Simulation summary

At the PBEsol level, a K_Ba center in monoclinic CuCa₂SrBa (P2/m) (1 out of 6) shows a substitution energy E_sub of 0.27 eV.

According to r2SCAN, a Ge_Si center in monoclinic HgCu₂SiS₃Te (Cm) (1 out of 4) has a substitution energy E_sub of 0.70 eV.

At the r2SCAN+D3(BJ)-ATM+SOC level, a Ge_Al center (4-fold site) in orthorhombic Al₃ZnAg₄La₂ (C222) (1 out of 9) (remark: doubtful: it includes the strain energy of another functional's geometry) shows a substitution energy E_sub of -0.29 eV.

According to HSE06, an Ag_Au center in trigonal AuMg₃ (P31m) (1 out of 18) has a substitution energy E_sub of 1.18 eV.

According to PBEsol, an As_Te center (site 2 of 6) in a sheet of Bi₅SbS₃Te₆ (1 out of 12) has a substitution energy E_sub of 1.11 eV.

At the r2SCAN level, a Si_Al center (site 1 of 4) in monoclinic Al₄Ga₄N₇P (Pm) (1 out of 8) (remark: doubtful) shows a substitution energy E_sub of 2.12 eV.

At the SevenNet-0 (machine-learned potential) level, a P_Se center (2-fold site) in orthorhombic Ag₂TeSe₄ (Pbam) (1 out of 16) (remark: doubtful: it relaxed to a cell whose proportions differ from the given one's by over 8%) shows a substitution energy E_sub of 0.10 eV.

At the optB88-vdW level, a Sb_Fe center in βII-FeLi₂SiO₄ (1 out of 4) (remark: doubtful: it includes the strain energy of another functional's geometry) shows a substitution energy E_sub of 2.45 eV.

According to optB88-vdW, a Si_Ge center (4-fold site) in orthorhombic CuIr₄Ca₂Ge₃ (C222) (1 out of 9) (remark: doubtful: it includes the strain energy of another functional's geometry) has a substitution energy E_sub of -0.62 eV.

At the WC level, Si substituting for O in BaWO4 (C2/c) (1 in 16) (remark: doubtful: it includes the strain energy of another functional's geometry) shows a substitution energy E_sub of 7.37 eV.

At the r2SCAN level, a Pd_As center in cubic Cu₃AsS₄ (P4̄3m) (1 out of 4) shows a substitution energy E_sub of 0.09 eV.

According to PBEsol, a Ni_Cu center in cubic Cu₄PdYb (F4̄3m) (1 out of 16) has a substitution energy E_sub of -0.04 eV.